First-principles data

We ran HSE06 on a neutral Pd monovacancy in Pd2BaGe (space group P63/mmc) (32-atom cell) and found that its D(E) averaged from about 0.4 eV below to about 0.4 eV above E_F is 0.486 states/eV per atom.
When MgAu6Zn5 (space group C2/m) is calculated with r2SCAN+D3(BJ), the D(E) averaged from about 0.4 eV below to about 0.4 eV above E_F is 0.222 states/eV per atom.
We ran HSE06 on ordered Ga1.5Al0.5NP (space group R3m) and found that its D(E) averaged from about 0.4 eV below to about 0.4 eV above E_F is 0.040 states/eV per atom.
We ran HSE06 on Sc3Rh4Zn (space group R-3m) (remark: doubtful: the k-mesh, or the interpolation on it, may be too coarse) and found that its D(E) averaged from about 0.4 eV below to about 0.4 eV above E_F is 0.245 states/eV per atom.
We ran HISS on Cu at the Ag position in AgPd2Se4 (space group I41/amd) (1 in 4) and found that its D(E) averaged from about 0.4 eV below to about 0.4 eV above E_F is 0.410 states/eV per atom.
We ran vdW-DF2 on RhMnSi (space group Pnma) and found that its D(E) averaged from about 0.4 eV below to about 0.4 eV above E_F is 0.664 states/eV per atom, its spin polarisation near the Fermi level is -24.38 % and its largest on-site spin moment is 3.014 μ_B.
When Cu substituting for Zn (3-fold site) in Y2Zn5Si (space group P21/m) (1 in 20) is calculated with HSEsol, the D(E) averaged from about 0.4 eV below to about 0.4 eV above E_F is 0.306 states/eV per atom.
We ran PBEsol on Ca at the Y position in Pd6YLa (space group P4/mmm) (1 in 4) and found that its D(E) averaged from about 0.4 eV below to about 0.4 eV above E_F is 0.580 states/eV per atom.
We ran PBEsol on Ga3B2P3Sb2 (space group R3m) and found that its D(E) averaged from about 0.4 eV below to about 0.4 eV above E_F is 0.145 states/eV per atom.
When a neutral Mo monovacancy (14-fold site) in Mo3Ta2 (space group I4/mmm) (25-atom cell) is calculated with SOGGA, the D(E) averaged from about 0.4 eV below to about 0.4 eV above E_F is 0.723 states/eV per atom.
We ran HSE06 on S at the Se position in La6As3TeSe2 (space group P-1) (1 in 6) and found that its D(E) averaged from about 0.4 eV below to about 0.4 eV above E_F is 0.328 states/eV per atom.
When Mo at the Fe position in tau4-Al3FeSi2 (space group Pbcn) (1 in 4) is calculated with PBEsol, the D(E) averaged from about 0.4 eV below to about 0.4 eV above E_F is 0.337 states/eV per atom.
We ran r2SCAN+rVV10 on Rh at the Ir position in Ir2MnV (space group P4/mmm) (1 in 16) (remark: doubtful) and found that its D(E) averaged from about 0.4 eV below to about 0.4 eV above E_F is 0.824 states/eV per atom, its spin polarisation near the Fermi level is -35.62 %, its net spin magnetization integrated over the cell is 15.23 μ_B and its largest on-site spin moment is 3.256 μ_B.
When Ag2LuO4 (space group I41/a) is calculated with PBEsol, the D(E) averaged from about 0.4 eV below to about 0.4 eV above E_F is 0.524 states/eV per atom.
When Al at the Ga position in pentamagnesium digallide (space group C2/c) (1 in 8) is calculated with AM05, the D(E) averaged from about 0.4 eV below to about 0.4 eV above E_F is 0.336 states/eV per atom.
When Heusler AlCu2Ti is calculated with PBEsol, the D(E) averaged from about 0.4 eV below to about 0.4 eV above E_F is 0.445 states/eV per atom.
When TiMo2Se3Te3 (space group Cm) is calculated with r2SCAN+rVV10, the D(E) averaged from about 0.4 eV below to about 0.4 eV above E_F is 0.332 states/eV per atom.
We ran WC on Al3AuRh2Zr3 (space group P-62m) and found that its D(E) averaged from about 0.4 eV below to about 0.4 eV above E_F is 0.434 states/eV per atom.
We ran optPBE-vdW on Zn at the Ga position in GaCoFe2C (space group P2/m) (1 in 6) and found that its D(E) averaged from about 0.4 eV below to about 0.4 eV above E_F is 1.000 states/eV per atom, its spin polarisation near the Fermi level is -34.37 %, its net spin magnetization integrated over the cell is 13.81 μ_B and its largest on-site spin moment is 1.252 μ_B.
We ran vdW-DF-cx on Hg at the In position in InPdCa2 (space group P4/mmm) (1 in 8) and found that its D(E) averaged from about 0.4 eV below to about 0.4 eV above E_F is 0.521 states/eV per atom.
When TiV7 (space group R-3m) is calculated with LDA, the D(E) averaged from about 0.4 eV below to about 0.4 eV above E_F is 1.672 states/eV per atom.
When AlGa2N2P (space group P3m1) is calculated with r2SCAN, the D(E) averaged from about 0.4 eV below to about 0.4 eV above E_F is 0.061 states/eV per atom.
We ran r2SCAN+SOC on a neutral Ag monovacancy (site 1 of 5) in GaZn3Ag12 (space group P4/mmm) (32-atom cell) and found that its D(E) averaged from about 0.4 eV below to about 0.4 eV above E_F is 0.271 states/eV per atom.
We ran PBEsol on ordered W0.75Mo0.25C (space group P-6m2) and found that its D(E) averaged from about 0.4 eV below to about 0.4 eV above E_F is 0.178 states/eV per atom.
We ran HSE06 on a neutral Pd-on-Mg antisite in SrMgPdSi2 (space group I-4m2) (25-atom cell) and found that its D(E) averaged from about 0.4 eV below to about 0.4 eV above E_F is 0.325 states/eV per atom.
When Re at the Al position in B2 rhodium aluminide (space group Pm-3m) (1 in 16) is calculated with PBEsol, the D(E) averaged from about 0.4 eV below to about 0.4 eV above E_F is 0.490 states/eV per atom, the spin polarisation near the Fermi level is 8.28 %, the net spin magnetization integrated over the cell is 2.654 μ_B and the largest on-site spin moment is 1.419 μ_B.
When IrMn3Ti4 (space group Pmmm) is calculated with PBEsol, the D(E) averaged from about 0.4 eV below to about 0.4 eV above E_F is 0.844 states/eV per atom, the spin polarisation near the Fermi level is -25.07 %, the Hill shear modulus is 89.83 GPa, the Young's modulus (Voigt–Reuss–Hill average) is 235.5 GPa, the highest phonon frequency at q = 0 for the cell used in the calculation is 316.5 1/cm and the largest on-site spin moment is 0.541 μ_B.
When Cu2Ni7 (space group P-31m) is calculated with PBEsol, the D(E) averaged from about 0.4 eV below to about 0.4 eV above E_F is 1.458 states/eV per atom, the spin polarisation near the Fermi level is -51.35 % and the largest on-site spin moment is 0.548 μ_B.
We ran PBEsol on Al at the As position in Pd5ScAs (space group P4/mmm) (1 in 4) and found that its D(E) averaged from about 0.4 eV below to about 0.4 eV above E_F is 0.192 states/eV per atom.
We ran HSE06+D3(BJ) on VW3S4Te4 (space group P3m1) (remark: doubtful) and found that its D(E) averaged from about 0.4 eV below to about 0.4 eV above E_F is 0.075 states/eV per atom.
When W3NbSe5Te3 (space group P1) is calculated with rVV10, the D(E) averaged from about 0.4 eV below to about 0.4 eV above E_F is 0.468 states/eV per atom.
When Na at the Sr position in Ga4Rh2IrSr (space group R-3m) (1 in 4) is calculated with r2SCAN+SOC, the D(E) averaged from about 0.4 eV below to about 0.4 eV above E_F is 0.348 states/eV per atom.